DFT results

orthorhombic NiCu3Al2 [No. 65] by optB88-vdW → computed band gap E_g 0.00 eV
monoclinic KNaYScTe4 [No. 10] by r2SCAN → computed band gap E_g 1.27 eV